Computed values

Formula, Functional, Remark, Decadic logarithm of the reaction rate constant in cm³ per molecule per second at 100 °C in the high-pressure limit, Decadic logarithm of the reaction rate constant in cm³ per molecule per second at 200 °C in the high-pressure limit, Decadic logarithm of the reaction rate constant in cm³ per molecule per second at 300 °C in the high-pressure limit, Decadic logarithm of the reaction rate constant in cm³ per molecule per second at 400 °C in the high-pressure limit
gas-phase reaction SiF(OCH3)3 + HF → SiF2(OCH3)2 + CH3OH, transition-state theory with Eckart tunneling on ωB97M-V//ωB97X-D3(BJ), this method missed its lab check on rates, -20.8, -19.2, -18.2, -17.4
vapor-phase conversion of Ga(CH3)3 to Ga((CH3)3CNH)(CH3)2 by protonolysis with (CH3)3CNH2 (byproduct CH4), transition-state theory with Eckart tunneling on PW6B95-D3(BJ)//ωB97X-D3(BJ), the same calculation in ωB97M-V missed its lab check on rates, -23.6, -22.0, -20.8, -19.9